r2SCAN+rVV10 run on LiY2AgTe4 [P-4] finished: crystal density = 5.62 g cm⁻³, ΔE vs. competing phases = 30 meV/atom, cohesive energy = 4.21 eV atom⁻¹
r²SCAN run on NaGdSi2N4 [I-4] finished: crystal density = 5.18 g cm⁻³, ΔE vs. competing phases = 42 meV/atom, cohesive energy = 5.51 eV atom⁻¹
r²SCAN run on CoTi3O7 [P-1] finished: crystal density = 4.56 g cm⁻³, ΔE vs. competing phases = 22 meV/atom, cohesive energy = 6.43 eV atom⁻¹
r²SCAN run on CuSb(PO4)2 [C2/m] finished: crystal density = 3.71 g cm⁻³, ΔE vs. competing phases = 62 meV/atom, cohesive energy = 4.83 eV atom⁻¹
r2SCAN+D4 run on CuTe2 [P-3m1] finished: crystal density = 7.58 g cm⁻³, ΔE vs. competing phases = 46 meV/atom, total DOS at the Fermi energy = 0.50 per eV per atom
r²SCAN run on Sc8C2N3 [C2/m] finished: crystal density = 3.61 g cm⁻³, ΔE vs. competing phases = 23 meV/atom, cohesive energy = 6.01 eV atom⁻¹, total DOS at the Fermi energy = 0.31 per eV per atom
r²SCAN run on La8Bi7IO32 [P1], no spin finished: crystal density = 7.47 g cm⁻³, cohesive energy = 5.02 eV atom⁻¹
r2SCAN+rVV10 run on Ta28AgTe4Se4 [P-42m] finished: crystal density = 13.59 g cm⁻³, ΔE vs. competing phases = 31 meV/atom, cohesive energy = 7.19 eV atom⁻¹, total DOS at the Fermi energy = 0.71 per eV per atom
r²SCAN run on PdAu3S4 [Cmmm] finished: crystal density = 8.07 g cm⁻³, cohesive energy = 3.40 eV atom⁻¹, total DOS at the Fermi energy = 0.381 per eV per atom
HSE06 run on AgMn12Se12At [P1] finished: crystal density = 4.61 g cm⁻³, ΔE vs. competing phases = 42 meV/atom
r2SCAN+U run on Ni2PtIrO8 [Cmmm] finished: crystal density = 8.41 g cm⁻³, ΔE vs. competing phases = 13 meV/atom, total DOS at the Fermi energy = 0.28 per eV per atom
r²SCAN run on Hf3Ge [P42/n] finished: crystal density = 12.47 g cm⁻³, ΔE vs. competing phases = 19 meV/atom, cohesive energy = 6.26 eV atom⁻¹, total DOS at the Fermi energy = 0.76 per eV per atom
LDA run on cubic NiP2 finished: crystal density = 5.20 g cm⁻³, ΔE vs. competing phases = -49 meV/atom, total DOS at the Fermi energy = 0.11 per eV per atom; vs measured: density 4.86 g/cm³ (pyrite, 298 K)
PBEsol run on CaPdGe3 [Pm-3n] finished: crystal density = 6.46 g cm⁻³, total DOS at the Fermi energy = 0.28 per eV per atom
HSEsol run on Al31BiSb16As16 [P2], non-spin-polarized finished: crystal density = 4.22 g cm⁻³
r²SCAN run on Y2Re3Ir [R-3m] finished: crystal density = 13.96 g cm⁻³, ΔE vs. competing phases = 52 meV/atom, cohesive energy = 6.71 eV atom⁻¹, total DOS at the Fermi energy = 0.90 per eV per atom